ordered PbS0.2Te0.8 (C2/m), (0 1 0) facet, film thickness 4.5 Å; r2SCAN+rVV10; electron affinity (EA) 3.39 eV